crystal, space group, system, functional, remark, result
cubic tungsten mononitride, "Pm-3m, #221", "Rh_N center, rich limits set by the pure elements or spontaneous vacancies, ignoring other compounds", PBEsol on r2SCAN geometries, not checked against measurements, "solution energy of Rh under W-rich conditions, relative to bulk Rh 2.73 eV; solution energy of Rh under N-rich conditions, relative to bulk Rh 3.82 eV"
tetragonal iridium oxide, "P4_2/mnm, #136", "Mn_Ir center, rich limits set by the pure elements or spontaneous vacancies, ignoring other compounds", RPBE on r2SCAN geometries, not checked against measurements, "solution energy of Mn under Ir-rich conditions, relative to bulk Mn -2.58 eV; solution energy of Mn under O-rich conditions, relative to bulk Mn -4.41 eV"
orthorhombic iridium monosilicide, "Pnma, #62", Na_i center, RPBE on r2SCAN geometries, not checked against measurements; it pushes an atom of Ir off its site, heat of solution of Na from bulk sodium 3.13 eV
non-crystalline SiOₓ of composition x = 1.75 (Si40O70 cell), -, "one triplet O2 molecule, at one cell's lowest site, centred 3.26 Å from the nearest atom of the undisturbed glass, closest contact O to O 3.21 Å", r2SCAN on r2SCAN+rVV10 geometries, not checked against measurements; the glass is a bond-switching model; the search can miss sites where the gas takes an electron or reacts, "solution energy (relative to the free gas, negative if bound) -0.11 eV"
orthorhombic zirconium disilicide, "Cmcm, #63", "Hf_Zr center, rich limits set by the pure elements or spontaneous vacancies, ignoring other compounds", PBEsol on r2SCAN geometries, not checked against measurements, "solution energy of Hf under Zr-rich conditions, relative to bulk Hf 0.29 eV; solution energy of Hf under Si-rich conditions, relative to bulk Hf -1.99 eV"
hexagonal vanadium nitride, "P-6m2, #187", Ag_i center, PBEsol on r2SCAN geometries, not checked against measurements; it pushes an atom of V off its site, heat of solution of Ag from bulk silver 15.16 eV
hexagonal niobium nitride, "P-6m2, #187", "C trapped at a vacancy of N, C next to 6 Nb and 2 N, including the vacancy's formation, C taken from diamond, removed N referred to the pure element", r2SCAN+rVV10 on rescaled r2SCAN geometries, not checked against measurements, solution energy without ZPE correction 1.93 eV
hexagonal tantalum diboride, "P6/mmm, #191", Mg_Ta center, RPBE on r2SCAN geometries, not checked against measurements, dissolution energy of Mg with elemental bulk Mg and Ta as reference states 0.43 eV
Ag atom inserted into amorphous LaAlO3, -, "charge -1, Fermi level at mid-gap, mean over cells' lowest sites", r2SCAN, not checked against measurements; a learned potential made the glass, insertion energy relative to bulk Ag 3.31 eV; E_sol (ref. free Ag atom) 0.44 eV
ZrC, Fm-3m, interstitial Au, PBEsol on r2SCAN geometries, not checked against measurements; it pushes an atom of C off its site, heat of solution of Au from bulk gold 6.81 eV
cubic silver, "Fm-3m, #225", Os_Ag center, optB86b-vdW on r2SCAN geometries, not checked against measurements, heat of solution of Os from bulk osmium 2.78 eV
cubic zirconium nitride, "Fm-3m, #225", Os_i center, PBEsol on r2SCAN geometries, not checked against measurements; it pushes an atom of N off its site, heat of solution of Os from bulk osmium 10.12 eV
hexagonal vanadium aluminum carbide, "P6_3/mmc, #194", "B trapped at a vacancy of Al, B next to 6 V and 6 Al, including the vacancy's formation, B taken from α-rhombohedral B, removed Al referred to the pure element", RPBE on rescaled r2SCAN geometries, not checked against measurements, solution energy without ZPE correction 2.14 eV
hexagonal molybdenum monocarbide, "P-6m2, #187", "Re_Mo center, rich limits set by the pure elements or spontaneous vacancies, ignoring other compounds", RPBE on r2SCAN geometries, not checked against measurements, "solution energy of Re under Mo-rich conditions, relative to bulk Re 0.04 eV; solution energy of Re under C-rich conditions, relative to bulk Re -0.33 eV"
Ta2C, P-3m1, "interstitial O, most stable site, O taken from H2O with release of H2", RPBE on rescaled r2SCAN geometries, not checked against measurements, solution energy without ZPE correction 0.72 eV; solution energy including r2SCAN zero-point energy 0.55 eV
trigonal divanadium nitride, "P-31m, #162", "B trapped at a vacancy of V, B next to 1 N, including the vacancy's formation, B taken from B2H6 with release of H2, removed V referred to the pure element", r2SCAN+rVV10 on rescaled r2SCAN geometries, not checked against measurements, solution energy without ZPE correction 3.19 eV; solution energy including r2SCAN zero-point energy 2.85 eV
cubic niobium carbide, "Fm-3m, #225", "Ge_Nb center, rich limits set by the pure elements or spontaneous vacancies, ignoring other compounds", r2SCAN, not checked against measurements, "solution energy of Ge under Nb-rich conditions, relative to bulk Ge 3.47 eV; solution energy of Ge under C-rich conditions, relative to bulk Ge 3.41 eV"
trigonal diniobium nitride, "P-31m, #162", Ga_Nb center, r2SCAN, not checked against measurements, dissolution energy of Ga with elemental bulk Ga and Nb as reference states 2.30 eV
cubic tantalum carbide, "Fm-3m, #225", "Ca_Ta center, rich limits set by the pure elements or spontaneous vacancies, ignoring other compounds", RPBE on r2SCAN geometries, not checked against measurements, "solution energy of Ca under Ta-rich conditions, relative to bulk Ca 0.98 eV; solution energy of Ca under C-rich conditions, relative to bulk Ca 0.57 eV"
hexagonal tantalum nitride, "P-62m, #189", "Pt_Ta center, the lowest of the inequivalent sites, rich limits set by the pure elements or spontaneous vacancies, ignoring other compounds", optB86b-vdW on r2SCAN geometries, not checked against measurements; may not be converged with the cell's size, "solution energy of Pt under Ta-rich conditions, relative to bulk Pt 4.04 eV; solution energy of Pt under N-rich conditions, relative to bulk Pt 1.36 eV"
orthorhombic titanium disilicide, "Cmcm, #63", "Br trapped at a vacancy of Si, the lowest of the inequivalent Si sites, Br next to 4 Ti and 8 Si, including the vacancy's formation, Br taken from HBr with release of H2, removed Si referred to the pure element", r2SCAN, not checked against measurements, solution energy without ZPE correction 3.61 eV; E_sol (with ZPE) 3.61 eV
an extra Ag atom in organosilicate glass (SiCOH) with two methyl groups to three Si, -, "charge -1, Fermi level at mid-gap, mean over cells' lowest sites", r2SCAN+rVV10 on r2SCAN geometries, not checked against measurements; the glass is a bond-switching model, insertion energy relative to bulk Ag 4.14 eV; E_sol (ref. free Ag atom) 0.97 eV
MoN, Pnma, "interstitial He, most stable site, He next to 4 N and 3 Mo, He taken from He gas", r2SCAN+rVV10 on rescaled r2SCAN geometries, "not checked against measurements; the defect's cell may have distorted, which slightly raises its energy", solution energy without ZPE correction 4.22 eV; solution energy including r2SCAN zero-point energy 4.38 eV
cubic rhodium aluminide, "Pm-3m, #221", "W_Al center, rich limits set by the pure elements or spontaneous vacancies, ignoring other compounds", optB86b-vdW on r2SCAN geometries, not checked against measurements, "solution energy of W under Rh-rich conditions, relative to bulk W 1.70 eV; solution energy of W under Al-rich conditions, relative to bulk W 3.43 eV"
RuSi, Pm-3m, Nb on Ru's site, PBEsol on r2SCAN geometries, not checked against measurements; may not be converged with the cell's size, dissolution energy of Nb with elemental bulk Nb and Ru as reference states 1.36 eV
cubic hafnium nitride, "Fm-3m, #225", "Fe_N center, rich limits set by the pure elements or spontaneous vacancies, ignoring other compounds", r2SCAN, not checked against measurements, "solution energy of Fe under Hf-rich conditions, relative to bulk Fe 3.13 eV; solution energy of Fe under N-rich conditions, relative to bulk Fe 4.01 eV"
Ta2N, P-31m, Zn on Ta's site, PBEsol on r2SCAN geometries, not checked against measurements, dissolution energy of Zn with elemental bulk Zn and Ta as reference states 2.38 eV
W, Im-3m, Cd on W's site, r2SCAN, not checked against measurements, heat of solution of Cd from bulk cadmium 2.38 eV
hexagonal pentatitanium trisilicide, "P6_3/mcm, #193", Cr_i center, RPBE on r2SCAN geometries, not checked against measurements, heat of solution of Cr from bulk chromium 2.46 eV
tetragonal Ta4N5, "I4/m, #87", "Ni_N center, the lowest of the inequivalent sites, rich limits set by the pure elements or spontaneous vacancies, ignoring other compounds", optB86b-vdW on r2SCAN geometries, not checked against measurements, "solution energy of Ni under Ta-rich conditions, relative to bulk Ni 0.85 eV; solution energy of Ni under N-rich conditions, relative to bulk Ni 2.89 eV"
an extra La atom in hydrogenated amorphous silicon carbonitride (SiCN:H) with 21% H, -, "charge +3, Fermi level at mid-gap, mean over cells' lowest sites", DD-PBE0 on r2SCAN geometries, not checked against measurements; the glass is a bond-switching model; the guest binds to a flaw of the glass in some cells; the glass settled further in some cells, E_sol (ref. free La atom) -4.73 eV
WSi2, I4/mmm, Pd on Si's site, PBEsol on r2SCAN geometries, not checked against measurements; may not be converged with the cell's size, dissolution energy of Pd with elemental bulk Pd and Si as reference states 1.84 eV